Simulation summary

[r2SCAN meta-GGA] CoRh2O4 (Fd-3m): formation energy per atom = -1.0 eV atom⁻¹